Q: What does DFT-HSE06 give for Zr6Co4AgAu [I4/mmm, no. 139] (remark: doubtful: it includes the strain energy of another functional's geometry)?
A: The mixing enthalpy with respect to P4/mmm Zr3Co2Au and P4/mmm Zr3Co2Ag is 189.0 meV per atom.